Calculated properties

HSE06 run on BaFeAsO6 (P312), on the lattice of BaRuAsO6 finished: calculated E_gap = 2.16 eV
N12-SX run on PdFeOTe (P4/nmm), at 3 GPa finished: calculated E_gap = 0.00 eV
HSE06 run on AgTaNbMo₃ (Cmm2) finished: calculated E_gap = 0.00 eV
HSE06 run on LuOsSi3 (I4mm) finished: calculated E_gap = 0.00 eV